Calculated properties

## MgCdGe2As4 [I-4, No. 82]
r²SCAN+rVV10 results
G-modulus: 30 GPa
Young modulus: 77 GPa